With r2SCAN ΔSCF on r2SCAN+rVV10 geometries, we obtain for a Xe atom (bonded to Si of the surface) of reacted XeF2 (split into Xe (on Si) and 2 × F (on Si)) on pristine (0001) facet of β-phase Si3N4 (coverage 0.67 per nm²) (remark: not checked against measurements; the surface is metastable, as it has a lower form; other products may be lower; less sure, as electrons probably drifted into a level that the hole pulls down) a ΔEB(Xe 3d5/2) relative to Xe bound to 2 F in XeF2(g) of -3.12 eV and a core-hole screening part of the Xe 3d5/2 CLS relative to Xe coordinated to 2 F in an isolated XeF2 molecule of -1.24 eV.